DFT results

r²SCAN run on AgSc4Zr (P4/mmm) finished: ρ_calc = 4.544 g/cm^3, ⟨dNN⟩ = 3.078 Å, a-axis lattice constant = 3.240 Å, unit-cell edge length c = 13.19 Å, mean bond length between the Ag site and its 12 nearest neighbours = 3.049 Å
HSE run on CdGeTeO6 (P312) finished: ρ_calc = 6.286 g/cm^3, ⟨dNN⟩ = 1.947 Å, a-axis lattice constant = 5.038 Å, unit-cell edge length c = 4.911 Å, mean bond length between the Ge site and its 6 nearest neighbours = 1.895 Å